Calculated properties

perturbation theory (r²SCAN) gives potassium metastannate (Pnma) an optical dielectric constant (AMSET input) of 3.0.

r²SCAN+rVV10 gives CuAlSeS (I212121) a B0 of 83 GPa.

r²SCAN+rVV10 gives Ag2BeSiS4 (Pc) an elastic shear modulus of 24 GPa and a Young's modulus of 65 GPa.

r2SCAN meta-GGA gives the (100) surface of Mg3Cu4Al2 (C2/m) a surface energy σ of 1.4 J m-2.

Boltzmann equation in the hybrid HSE06+D3 gives Hf2Se3S3 (Pm) (temperature: 300) an average lattice thermal conductivity at 300 K from the Boltzmann transport equation (HSE06) of 9.31 W/(m K), a smallest principal value of the HSE06 BTE lattice thermal conductivity tensor at 300 K of 1.59 W/(m K), a ratio of maximum to minimum directional lattice thermal conductivity at 300 K from the Boltzmann transport equation with HSE06 of 11.03, an average phonon linewidth as a percentage of frequency at 300 K from a BTE calculation at the HSE06 level of 0.89 % and a relative coherence contribution to the lattice thermal conductivity at 300 K (BTE, HSE06) of 0.82 %.

r²SCAN+rVV10 predicts that Pr4Cu2O7 (C2/m) has a cell volume per atom of 15 Å³/atom.

r²SCAN+rVV10 predicts that the (001) surface of ZrSnS3 (Pnma) has a surface energy σ of 0.2 J m-2.

r2SCAN meta-GGA predicts that Nb3Ru5B2 (P4/mbm) has a cell volume per atom of 13 Å³/atom.